compound  symmetry  case  theory  result
cadmium telluride(110)  -  11.7 Å thick film  DFT-PBE  surface energy 0.21 J/m2
Be3ZnSTe3  R3m, #160  -  r²SCAN+rVV10  volume 21.6 Å³/atom